{"compound": "La6Bi3As2Se", "space_group": "C2/m", "method": "r2SCAN+rVV10", "mean Bader charge on lanthanum atoms [e]": 1.59, "mean Bader charge on bismuth atoms [e]": -1.54, "mean Bader charge on arsenic atoms [e]": -1.75, "mean Bader charge on selenium atoms [e]": -1.42}